DFT results

formula, theory, remark, adatom binding energy relative to the free atom (negative = bound) [eV]
isolated Au adatom on single-layer MoS2, GGA-PBEsol, the same calculation in r2SCAN+rVV10 missed its lab check on metal adatoms, -1.015
single adsorbed Ir atom on Ir(111) surface-alloyed with Zr to 25% of the top layer, GGA-PBEsol, the same calculation in r2SCAN+rVV10 missed its lab check on metal adatoms; functionals disagree on its spin; the added element's arrangement is assumed, -6.600
a single O adatom on Cu(111), RPBE, not checked against measurements, -4.159
single adsorbed Mo atom on Mo(110) surface-alloyed with Cu to 25% of the top layer, GGA-PBEsol, the same calculation in r2SCAN+rVV10 missed its lab check on metal adatoms; the added element's arrangement is assumed, -5.801
a single Ru adatom on W(110) with Au in a quarter of its top layer, GGA-PBEsol, "the same calculation in r2SCAN+rVV10 missed its lab check on metal adatoms; the adatom is metastable, as it's lower once it enters or rearranges the surface; the added element's arrangement is assumed", -7.495
single cobalt adatom on ruthenium (0001) subjected to 3% in-plane biaxial compression, GGA-PBEsol, the same calculation in r2SCAN+rVV10 missed its lab check on metal adatoms, -4.635
a single Ni adatom on Co(0001), RPBE, the same calculation in r2SCAN+rVV10 missed its lab check on metal adatoms, -3.274
"a single Ag adatom on Si(111), with one H on each top Si atom", r2SCAN+rVV10, this method missed its lab check on metal adatoms; may depend on the cell and k-mesh, -0.625
lone Rh adatom on a double pseudomorphic Co layer supported on Rh(111), RPBE, the same calculation in r2SCAN+rVV10 missed its lab check on metal adatoms; it's partly embedded in the top layer; the added element's arrangement is assumed, -4.416
Fe monomer on bare TiN(100), RPBE, the same calculation in r2SCAN+rVV10 missed its lab check on metal adatoms; the program warned about an electronic state, -1.845
Cl/Ta(110) (single adatom), RPBE, not checked against measurements, -4.305
Pd/Ni(111) (single adatom), RPBE, the same calculation in r2SCAN+rVV10 missed its lab check on metal adatoms, -2.697